Simulation summary

Calculations on C13H12F3NO2 in P2_1, monoclinic with DFT-HSE06 yield a calculated smallest direct gap of 4.47 eV and a calculated band gap with SOC of 4.40 eV.

With DFT-HSE06, we obtain for NaEuPO4 in Cmcm, orthorhombic a calculated smallest direct gap of 2.38 eV.

With DFT-HSE06, we obtain for SrLuCuS3 in Cmcm, orthorhombic a calculated smallest direct gap of 2.50 eV and a calculated band gap with SOC of 2.26 eV.

Calculations on LiPr2OsO6 in P21/c with DFT-HSE06 (remark: 4f levels left out) yield a calculated smallest direct gap of 2.41 eV.

Calculations on CaBiO(CO3)F in Pcca with DFT-HSE06 yield a calculated smallest direct gap of 4.04 eV, a calculated band gap with SOC of 3.61 eV and a calculated lowest direct bandgap including spin-orbit interaction of 3.61 eV.

With DFT-HSE06, we obtain for Sr2YUS6 in P2_1/c, monoclinic a calculated smallest direct gap of 2.65 eV.

With DFT-HSE06, we obtain for Ba3NpS6 in R-3c, rhombohedral a calculated smallest direct gap of 1.56 eV.

Calculations on Li2NbO3 in C2/m, monoclinic with DFT-HSE06 yield a calculated smallest direct gap of 2.12 eV and a calculated band gap with SOC of 1.64 eV.

With DFT-HSE06, we obtain for K2CdBr3Cl in Immm a calculated smallest direct gap of 4.08 eV and a calculated band gap with SOC of 3.77 eV.

Calculations on CdMn2SnO6 in R3 with DFT-HSE06 yield a calculated smallest direct gap of 1.84 eV and a calculated band gap with SOC of 1.61 eV.

With DFT-HSE06, we obtain for AgCrTiS4 in I2_12_12_1, orthorhombic a calculated smallest direct gap of 0.68 eV.

Calculations on AgAt in F-43m with DFT-HSE06 yield a calculated smallest direct gap of 1.43 eV, a calculated band gap with SOC of 0.56 eV and a calculated lowest direct bandgap including spin-orbit interaction of 0.56 eV.

With DFT-HSE06, we obtain for CaCeNb2O8 in I-4, tetragonal a calculated smallest direct gap of 3.24 eV, a calculated band gap with SOC of 3.08 eV and a calculated lowest direct bandgap including spin-orbit interaction of 3.11 eV.

Calculations on C7H13NO2S2 in P2_1, monoclinic with DFT-HSE06 yield a calculated smallest direct gap of 5.44 eV and a calculated band gap with SOC of 5.37 eV.

Calculations on NaTl2GaI4 in P2/m, monoclinic with DFT-HSE06 yield a calculated smallest direct gap of 2.26 eV, a calculated band gap with SOC of 1.96 eV and a calculated lowest direct bandgap including spin-orbit interaction of 2.03 eV.

With DFT-HSE06, we obtain for CaCuScTe2Se in Cmcm, orthorhombic a calculated smallest direct gap of 1.35 eV, a calculated band gap with SOC of 0.84 eV and a calculated lowest direct bandgap including spin-orbit interaction of 1.20 eV.